Calculated properties

Q: What does PBEsol with a finer k-mesh on r2SCAN+rVV10 geometries give for the Mo/o-Hf0.5Zr0.5O2/Mo stack in short circuit ((001)-oriented Pca2_1 film, (110)-oriented metal) (abrupt-interface single-domain slab with 8 cation planes, ordered cation arrangement, -1% equibiaxial strain, film lattice imposed in plane on bcc Mo, zero of polarization at cubic fluorite) (remark: the same calculation in r2SCAN+rVV10 missed its lab check; includes any change in the interface's bonding)?
A: The Φ_n(P away from electrode) − Φ_n(P toward electrode) is -0.02 eV.

Task: estimate the TASK on r2SCAN+rVV10 geometries result for a shorted capacitor of tetragonal (P4mm) PbZr0.5Ti0.5O3 (001) between Pt(001) electrodes (17 cation planes thick, ending in PbO, ordered alloy, fcc Pt strained to fit the film, abrupt single-domain model) (remark: the same calculation in r2SCAN+rVV10 missed its lab check; includes any change in the interface's bonding).
Answer: Φ_n(P away from electrode) − Φ_n(P toward electrode) 0.55 eV

Q: What does PBEsol on r2SCAN+rVV10 geometries give for a shorted capacitor of polar (Pca21) Hf0.5Zr0.5O2 (111) between Ru(0001) electrodes (6 cation planes thick, ordered alloy, at +2% biaxial strain, hcp Ru strained to fit the film, abrupt single-domain model, polarization counted from cubic fluorite) (remark: the same calculation in r2SCAN+rVV10 missed its lab check; includes any change in the interface's bonding)?
A: The Φ_n(P away from electrode) − Φ_n(P toward electrode) is -0.17 eV.

Task: estimate the PBEsol with a finer k-mesh on r2SCAN+rVV10 geometries result for a polar orthorhombic Hf0.5Zr0.5O2(001) thin film (space group Pca2_1) with silicon-terminated CoSi2(001) top and bottom electrodes shorted together (monodomain ordered-alloy film 10 cation layers thick, fluorite-type CoSi2 strained into registry with it, atomically sharp interfaces, cubic fluorite taken as zero polarization) (remark: the same calculation in r2SCAN+rVV10 missed its lab check; the electrode is strained by up to 5.1%; includes any change in the interface's bonding).
Answer: Φ_n(P away from electrode) − Φ_n(P toward electrode) 0.02 eV